Formula  Theory  Remark  Energy barrier for the surface reaction from the adsorbed initial state [eV]
SiHBr* dissociation into SiH* and Br* on the Si-terminated C49-TiSi2(021) surface (a < c < b)  r2SCAN+rVV10//rev-vdW-DF2  the same calculation in rev-vdW-DF2 missed its lab check  0.25